First-principles data

We ran r2SCAN meta-GGA on AgTeOF3 (P42/n, no. 86) and found that its DOS effective mass m_d* of the conduction band is 8.7 m_e, its effective density of states for electrons at T = 300 K is 6.4e+20 cm⁻³, its energy difference between the first and second conduction bands is 0.00 eV, its m_h* is 2.1 m_e, its m_h* (DOS) is 4.5 m_e and its N_v at 300 K is 2.4e+20 cm⁻³.
When Sc4Pd2CuGa (R-3m) is calculated with r2SCAN meta-GGA, the density of states at the Fermi level is 0.57 per eV per atom.
When Ti2Ta3Al3 (Pmmm) is calculated with r2SCAN meta-GGA, the Ti 3d partial density of states at the Fermi level per eV per Ti atom is 1.10, the Ta 5d partial density of states at the Fermi level per eV per Ta atom is 0.81 and the Al 3p partial density of states at the Fermi level per eV per Al atom is 0.20.
We ran r2SCAN meta-GGA on LaFeNi (Imma) and found that its Fe–Fe nearest-neighbor distance is 2.49 Å, its shortest Fe–Ni distance is 2.66 Å and its shortest La–Ni distance is 2.99 Å.
When VTa2Zn2O8 (C2/c, no. 15) is calculated with r²SCAN+U, the shear modulus μ is 54.1 GPa, the E is 145 GPa, the ν is 0.34, the density ρ is 7.55 g/cm3, the bulk modulus is 146 GPa and the universal elastic anisotropy (A_U) is 0.63.
When Pd6HfTe (P4/mmm, no. 123) is calculated with r2SCAN meta-GGA, the V_zz at the Hf nucleus is 1.97 ×10²¹ V/m², the asymmetry parameter of the electric field gradient at Hf is 0.00, the unsigned quadrupole coupling constant (QCC) of Hf is 161 MHz, the highest Hf NQR frequency is 34.4 MHz, the V_zz at the Te nucleus is 6.74 ×10²¹ V/m² and the asymmetry parameter of the electric field gradient at Te is 0.00.
We ran r2SCAN meta-GGA on SnAg2Sc3 (Cmmm, no. 65) and found that its plasma frequency is 3.91 eV, its rms Fermi velocity ⟨v_F²⟩^(1/2) is 3.90 ×10⁵ m/s, its ρ_0 × λ is 13.3 ×10⁻¹⁶ Ω m², its ħω_p,min is 3.82 eV, its maximum Drude plasma frequency is 4.01 eV and its product of bulk resistivity and mean free path (ρ_0λ) along the optimal axis is 12.8 ×10⁻¹⁶ Ω m².
We ran r2SCAN meta-GGA on ThCe4O10 (I4/m, no. 87) and found that its C11 is 338 GPa, its C12 is 131 GPa, its C13 is 107 GPa, its C33 is 363 GPa, its C44 is 57.0 GPa and its C66 is 83.1 GPa.
We ran r²SCAN+rVV10 on C14H17N3O3 (P-1, no. 2) and found that its n(C 2p) per atom summed over filled states is 2.8, its occupied C 2p band centre relative to the VBM is -5.32 eV, its n(H 1s) per atom summed over filled states is 0.7, its occupied H 1s band centre relative to the VBM is -5.74 eV, its n(O 2p) per atom summed over filled states is 4.5 and its occupied O 2p band centre relative to the VBM is -4.32 eV.
We ran r2SCAN meta-GGA on Ga2CuNb (P4/mmm, no. 123) and found that its calculated electronic band gap is 0.00 eV.
When SnTiF6 (P2/c, no. 13) is calculated with r²SCAN+rVV10, the n(F 2p) per atom summed over filled states is 5.5 and the occupied F 2p band centre relative to the VBM is -3.39 eV.
We ran r2SCAN meta-GGA on CrMg3N3 (Cmcm, no. 63) and found that its splitting between the top valence band and the next same-spin band is 0.02 eV.